{"formula": "PtPd₄CoSi₃", "sg": "Pm, monoclinic", "case": "+4.5% shear deformation between [001] and [010]", "xc": "DFT-PBEsol", "average nearest-neighbor distance [angstrom]": 2.405, "shortest Pt–neighbor distance in the first coordination shell [angstrom]": 2.532, "first-shell Pt bond distance (max.) [angstrom]": 2.884}